- BaPt₂Zn₄ (P4₂/mnm), Ir_Pt defect, site fraction 1/8: DFT (r2SCAN) DOS within ~0.4 eV of E_F 0.287 states/eV per atom
- RuCoGaSi (F-43m): DFT (PBEsol) DOS within ~0.4 eV of E_F 0.456 states/eV per atom
- Au7Zn (Fm-3m): PBEsol+D3(BJ) DOS within ~0.4 eV of E_F 0.316 states/eV per atom
- ScHfPtPd (F-43m), V_Pt⁰ defect, 32-atom supercell: MVS DOS within ~0.4 eV of E_F 0.821 states/eV per atom
- SrRu₂IrGa₄ (R-3m), V_Ir⁰ defect, 32-atom supercell: rev-vdW-DF2 DOS within ~0.4 eV of E_F 0.541 states/eV per atom
- ZrPd₂Si₂ (I4/mmm), As_Si defect, site fraction 1/10: hybrid DFT (HSE06) DOS within ~0.4 eV of E_F 0.360 states/eV per atom
- Ca₂La₂Ru (P2/m): hybrid DFT (HSE06) DOS within ~0.4 eV of E_F 0.747 states/eV per atom
- Nb₃Pd₂ (I4/mmm), Bᵢ⁰ defect, 25-atom supercell: DFT (PBEsol) DOS within ~0.4 eV of E_F 0.707 states/eV per atom
- Co₂PtNi₂Al₅ (P4mm), V_Al⁰ defect (next to 5 Al, 4 Co and 4 Pt), 40-atom supercell: r2SCAN+rVV10 DOS within ~0.4 eV of E_F 0.395 states/eV per atom
- PbO₂ (Pnma), H_O defect (4-fold site), site fraction 1/16: hybrid DFT (HSE06) DOS within ~0.4 eV of E_F 0.058 states/eV per atom
- LaAuIn5 (P4/mmm), Al substituting for In (12-fold site), 1 in 20: HSEsol DOS within ~0.4 eV of E_F 0.371 states/eV per atom
- Ti₂NbZn (P4/mmm), V_Ti⁰ defect, 32-atom supercell: DFT (r2SCAN) DOS within ~0.4 eV of E_F 1.009 states/eV per atom
- Pd₃Cu₁₃ (Amm2), Pd_Cu⁰ defect (site 6 of 7), 32-atom supercell: HSE12s DOS within ~0.4 eV of E_F 0.223 states/eV per atom
- Pt7Cu (Fm-3m), Pb substituting for Cu, 1 in 4: r2SCAN+SOC DOS within ~0.4 eV of E_F 1.034 states/eV per atom
- CaIrAl4Si2 (P4/mmm), neutral Si-on-Al antisite, 32-atom cell: DFT (PBEsol) DOS within ~0.4 eV of E_F 0.237 states/eV per atom
- Sr₄Ni₄SbAs₃N₂ (P1): hybrid DFT (HSE06) DOS within ~0.4 eV of E_F 0.421 states/eV per atom
- A15 Ta₃Au, La_Ta defect, site fraction 1/24: optPBE-vdW DOS within ~0.4 eV of E_F 1.035 states/eV per atom
- Au₂ZnAgPd₄In₄ (Cm): DFT (r2SCAN) DOS within ~0.4 eV of E_F 0.296 states/eV per atom
- Ti₂PdSi₂ (P4/mbm), Si_Pd⁰ defect, 30-atom supercell: MS-B86bl DOS within ~0.4 eV of E_F 0.579 states/eV per atom
- tetragonal YC₂ (I4/mmm), Ta_Y defect, site fraction 1/8: LDA+U+SOC DOS within ~0.4 eV of E_F 0.259 states/eV per atom
- Nb₂W₂Se₇Te (P1), I_Se defect (site 3 of 7), site fraction 1/14: optB88-vdW DOS within ~0.4 eV of E_F 0.430 states/eV per atom
- Ta₃InB₂ (P6₃/mmc), Nb_Ta defect (3-fold site), site fraction 1/18: vdW-DF3-opt2 DOS within ~0.4 eV of E_F 0.299 states/eV per atom
- Mn5FeGe3 (P63/mcm), Co substituting for Mn (11-fold site), 1 in 20: DFT (PBEsol) DOS within ~0.4 eV of E_F 0.845 states/eV per atom, electron spin polarization in an energy window around E_F -1.13 %, net spin magnetization integrated over the cell 47.3 Bohr magnetons, max. atomic spin moment m_s 2.295 Bohr magnetons
- Sr₅Ag₂In (Fmmm), V_In⁰ defect, 32-atom supercell: HISS DOS within ~0.4 eV of E_F 0.627 states/eV per atom